Computed values

With r²SCAN+rVV10, we obtain for Ge5Te3 (P21/m) a calculated E_gap of 0.07 eV.
Calculations on LaSi (Cmcm, no. 63) with DFT (r2SCAN) yield a calculated E_gap of 0.00 eV. When LaSi (Pnma) is measured, the band gap is 0 eV (metallic, no gap).
With r²SCAN+U+rVV10, we obtain for Bi₂CoO₅ (Pmc2₁, no. 26) a calculated E_gap of 0.79 eV.
With r²SCAN+rVV10, we obtain for PmScSiO₅ (P2₁/c, no. 14) (remark: 4f levels left out) a calculated E_gap of 5.04 eV.